Simulation summary

Task: estimate the PBEsol result for a neutral He_i center in Y-Rh-Al compound YRhAl5 (space group P4/mmm, no. 123) (56-site supercell, all Δμ = 0 relative to the elemental phases).
Answer: ΔE_f 1.24 eV

Task: estimate the r²SCAN result for ordered W0.6Mo0.4Si2 (space group I4/mmm, no. 139).
Answer: a 3.208 Å and lattice constant c 39.04 Å